Simulation summary

AMSET without the carriers' screening of phonons (r²SCAN's bands fitted to HSE06's, with spin-orbit coupling) predicts that CsAgSe2O8 (space group C2/m) has an electron mobility at 600 K (AMSET) of 1 cm² V⁻¹ s⁻¹, a peak n-type thermoelectric power factor S²σ at 600 K from AMSET of 3.5 μW/(cm K²), an n-type Seebeck coefficient S (10¹⁹ cm⁻³, 600 K, AMSET) of -578 μV K⁻¹, a maximum n-type thermoelectric figure of merit at 600 K for an assumed κL of 0.19, an AMSET electron mobility along the second-best axis at 600 K of 0.0 cm² V⁻¹ s⁻¹ and a polar optical phonon scattering rate of electrons in the pure crystal at 600 K of 1043.8 per ps.
r2SCAN meta-GGA gives the (301) face of Ru8Mo (space group I4/mmm) an E_vac − EF of 4.90 eV.
DD-r²SCANH with spin-orbit coupling gives CdMgSi2P4 (space group I-4) a calculated band gap of 2.24 eV.
r2SCAN meta-GGA predicts that the (310) face of MnTa8 (space group I4/mmm) (spin-restricted) has a surface energy per unit area of 2.80 J m⁻².